DFT results

Formula  Symmetry  Method  Nearest neighbours (Ga–Ga) [Å]  Nearest neighbours (Ag–Ga) [Å]  Nearest neighbours (Ba–Ga) [Å]
Ga₄Ag₅Ba₂  C2/m  r2SCAN  2.46  2.58  3.41